Ti2NbCu (space group Fm-3m) was studied in r2SCAN, where its calculated density equals 6.737 g cm⁻³, its mean nearest-neighbor separation equals 2.723 Å, its lattice parameter along the a axis equals 6.288 Å and its average distance from the Cu site to its 8 nearest neighbors equals 2.723 Å.